DFT results

According to PET-MAD-S 1.6+D3(BJ) (machine-learned potential), neutral Se(i) in Cu2BaSe2 (I4/mmm) (25-atom supercell, elemental reference states) has a formation energy of 1.77 eV. At the PBEsol level, CuPt-ordered In0.5Ga0.5Sb (R3m) shows a lattice constant a of 4.459 Å, a lattice constant c of 21.88 Å, a density of 5.660 g/cm³, a mean distance to the nearest neighbour of 2.690 Å and a shortest distance between two atoms of 2.645 Å. At the PBE level, the (111) surface of L12 AuPd3 (Pm-3m) (4.5 Å film) shows a density of states within about 0.2 eV of the Fermi level of 1.605 states/eV per atom. According to PBEsol, the Cu2Co (110) surface (Fm-3m) (3.9-Å-thick slab) (remark: doubtful: it includes the strain energy of another functional's geometry) has a surface energy of 1.78 J/m2. At the PBE+D3(BJ) level, ReMoSe4 (Cm) shows a lattice constant a of 12.94 Å, a lattice constant b of 3.229 Å, a lattice constant c of 5.683 Å, a density of 8.464 g/cm³, a mean distance to the nearest neighbour of 2.511 Å and a β of the conventional cell of 98.77 °. At the PBE level, Ru2Pt (Immm) shows a lattice constant a of 2.727 Å, a lattice constant b of 3.824 Å, a lattice constant c of 8.278 Å, a density of 15.28 g/cm³, a mean distance to the nearest neighbour of 2.661 Å and a shortest distance between two atoms of 2.650 Å. According to PET-OMAD-S (machine-learned potential), MoSiC2 (R3m) has a volume of 11.4 Å³/atom. At the PBEsol level, the (11-20) surface of Cd2SeTe (P3m1) (8.8 Å film) shows an ionization energy of 5.54 eV. At the PBE level, RhO2 (P42/mnm) shows a density of states within about 0.4 eV of the Fermi level of 0.597 states/eV per atom. According to PBEsol, the Al2CuSiN4 (11-20) surface (P-6m2) (7.9-Å-thick slab) has a surface energy of 1.75 J/m2. According to r²SCAN, a neutral Al vacancy (site 1 of 4) in InGaAl4N6 (Cm) (24-atom cell) has a mean outward shift of the defect site's first shell of neighbours of 0.173 Å and a largest shift of a host atom of 0.215 Å. At the PBEsol level, a (001) film of WGeSi (about 12 Å thick ({101} on the underlying tetragonal axes), with Ti for the outermost Ge) shows a work function of 3.40 eV. According to PBE, the (110) surface of TiNbGe4 (F222) (8.7 Å film) has a work function of 4.06 eV. According to r²SCAN, neutral V(P) in ordered InAs0.25P0.75 (P-43m) (32-atom supercell, elemental reference states) has a formation energy of 2.90 eV. At the PBEsol level, the Ti3CN2 (010) surface (Immm) (6.3-Å-thick slab) shows a mean distance to the nearest neighbour of 2.058 Å, a distance between the film's outermost nuclei of 4.351 Å and a shortest distance between two atoms of 2.000 Å. At the PBEsol level, the Heusler AlRu2Ti (110) surface (8.5-Å-thick slab) shows a mean distance to the nearest neighbour of 2.532 Å, a distance between the film's outermost nuclei of 6.443 Å and a shortest distance between two atoms of 2.514 Å. According to r²SCAN, CdMg2O3 (P-3m1) has a volume of 10.5 Å³/atom. According to PET-MAD-S 1.6 (machine-learned potential), the ordered In0.75Ga0.25Te (100) surface (I-42m) (12.4-Å-thick slab) has a surface energy of 0.17 J/m2. At the LDA level, the B2 ScMg (110) surface (Pm-3m) (5.0-Å-thick slab) (remark: doubtful) shows a density of states at the Fermi level of 1.568 states/eV per atom. At the PBEsol level, Al substituting for Ga (site 3 of 5) in In3Ga5N8 (P3m1) (1 in 15) shows a substitution energy of -1.68 eV. At the PBEsol level, Zn3CdTe4 (P-43m) shows a birefringence (extraordinary less ordinary index) of 0.000. According to PET-MAD-S 1.6 (machine-learned potential), CuPt-ordered InSb0.5As0.5 has a volume of 31.6 Å³/atom. According to HSE06@PBE, ordered In0.75Ga0.25Se (P3m1) has a calculated widest gap near the Fermi level of 1.003 eV and a calculated gap between filled and empty levels of 1.003 eV. According to PBEsol, Si(N) in BAlNP (R3m) (1/7 substitution) has a lattice constant a of 3.211 Å, a lattice constant c of 16.20 Å, a mean distance from the doped site to its nearest neighbour of 1.956 Å and a change in volume per atom of 5.324 %.